First-principles data

- Ru(0001), with a quarter layer of O in hcp hollows (2×2), C atom (bonded to 2 N, and to O of the surface) of intact adsorbed 1,3-dimethylimidazol-2-ylidene, coverage 0.99 per nm²: r²SCAN ΔSCF on r²SCAN+rVV10 geometries (remark: its lab check passed, but had no case like this; a bond of the surface opens) core-level C 1s binding energy (from the Fermi level, calibrated to one measured line) 287.80 eV
- hexagonal BN, V$_\text{B}$, at the measured lattice, charge -2, spin 1/2, about Cs symmetry, nucleus: B with 3 N at 1.44 to 1.46 Å, 3.8 Å from the atom with the most spin, mean of 2 alike: HSE06 quadrupole coupling eQVzz/h of ¹¹B 3.67 MHz, field-gradient asymmetry η 0.12, net spin on the atom (in its Voronoi cell) 0.003 electrons, net s spin on the atom (in its PAW sphere) 0.001 electrons, net p spin on the atom (in its PAW sphere) 0.002 electrons
- SiH$_3$OC(CH$_3$)(CHC(CH$_3$)(O))* → SiH$_2$OC(CH$_3$)(CHC(CH$_3$)(O))* + H* on Ir(211): harmonic transition-state theory on optB88-vdW//rev-vdW-DF2 (remark: the same calculation in rev-vdW-DF2 missed its lab check on barriers; a lower, chelated state may have been missed; it probably has a faster way to split; the saddle is mainly another motion than the bond's breaking) log10 of the forward rate constant in s⁻¹ (200 °C) 9.9, log10 of the forward rate constant in s⁻¹ (300 °C) 10.2, log10 of the forward rate constant in s⁻¹ (400 °C) 10.5
- surface reaction SiH$_2$OH_ads → SiH$_2$_ads + OH_ads over Mo(321): r²SCAN+rVV10//rev-vdW-DF2 (remark: not checked against measurements) reaction energy (each species adsorbed separately) -0.71 eV
- TiN (Fm$\bar{3}$m, #225), one Cl atom captured by the N monovacancy, Cl with 6 Ti and 12 N neighbors: r²SCAN+rVV10 on rescaled r²SCAN geometries (remark: not checked against measurements; the small cell strains the interstitial, raising its energy) binding energy of interstitial Cl to the vacancy (positive if they attract, without zero-point energy) 7.15 eV, binding energy of interstitial Cl to the vacancy (positive if they attract, with zero-point energy from r2SCAN) 7.15 eV
- wurtzite AlN doped with Si (6.25% of cation sites), charge-compensated by cation vacancies (2.08% of cation sites), stress-free, Al$_{44}$Si$_3$N$_{48}$ SQS supercell, one configuration, monodomain: r²SCAN+rVV10 (remark: not checked against measurements) piezoelectric constant e33 1.51 C/m², piezoelectric constant e31 -0.58 C/m², piezoelectric constant e15 -0.32 C/m², piezoelectric constant e31,f of a clamped film -1.00 C/m²
- interstitial In atom in organosilicate glass (SiCOH) with one methyl per three Si atoms, charge: +1, configurational average over supercells: PBEsol on r²SCAN geometries (remark: not checked against measurements; the glass is a bond-switching model) barrier to migrate 10 Å from its lowest site 0.50 eV
- Sn substituting for In near the a-HfO$_2$/a-In$_3$GaZn$_2$O$_8$ interface, 6.6 Å into the a-In$_3$GaZn$_2$O$_8$ from interface 1: HISS (remark: one site in one model; shallow levels aren't counted) stable charge across the gap of amorphous In3GaZn2O8 1 e
- amorphous TiO2 with 4.1 OH per nm², reaction O-H* + HfCl4 → O-HfCl3* + HCl at a full inhibitor layer of trimethoxy(propyl)silane (bound by Si(nPr)(OMe)3 + H* → SiC5H13O2* + CH4O; 2.0 per nm²), less one molecule per cell,, 1.46 nm² cell: r²SCAN+rVV10 (remark: not checked against measurements; one patch of a glass that a learned potential made) reaction energy (from the separated reactants to the adsorbed products) -1.25 eV, reaction energy (from the separated reactants to the separated products) -0.68 eV
- SiGe (F-43m) with N on 1.56% of the Ge sites (3.7×10²⁰ cm⁻³), ordered alloy, periodic array of neutral dopants, at the undoped r2SCAN lattice, site symmetry 3m, no spin-orbit coupling: LAK on r²SCAN geometries (remark: not checked against measurements; one dopant per cell can't show mixed charge states) number of free carriers per dopant in the host's bands 0.00
- a-HfO$_2$ with a surface OH coverage of 6.7 per nm², reaction [C2H5O]* + HfCl4 → Cl* + [C2H5O]HfCl3 at a full inhibitor layer of ethanol (bound by EtOH + OH* → C2H5O* + H2O; 5.9 per nm²), supercell area 1.19 nm², p$_{gas}$ = 10 Pa: transition-state theory on ωB97M-V//r²SCAN+rVV10 (remark: not checked against measurements; from a constrained structure, not a true saddle; in the adsorbed product the ligand only bridges to the surface; one patch of a glass that a learned potential made; the top may be a constrained point on the way into the layer; with estimated vibrations) log10 of the net rate per site in s⁻¹, ignoring competing reactions (150 °C) 0.6, log10 of the net rate per site in s⁻¹, ignoring competing reactions (250 °C) 0.3, log10 of the net rate per site in s⁻¹, ignoring competing reactions (350 °C) 0.2
- a-InGaZnO (In:Ga:Zn = 5:1:6), In atom (bonded to 6 O; to 5 O without the defect; 2.95 Å from the defect) at interstitial H (charge -1; as a hydroxyl; nearest metals Zn at 2.3 Å, In at 2.6 Å, In at 2.8 Å, Zn at 2.9 Å and In at 2.9 Å): LAK on r²SCAN geometries (remark: such values missed their lab check, which had only other elements; a learned potential made the glass; it may ionize in a larger cell; metals trap two of the electrons, and in HSE06 such forms are almost never as stable as charge +1) quadrupole coupling C_Q of ¹¹⁵In -186 MHz